First-principles data

## ZrAl8C7 (space group #166)
HSE06 results
ΔHf: -0.28 eV/atom

## Dy5Si2BO13 (space group Pm)
r2SCAN results
ΔHf: -3.60 eV/atom